Al$_{15}$AgNi$_2$Mo$_3$ [Cm] | PBEsol | density of states within about 0.4 eV of the Fermi level 0.501 states/eV per atom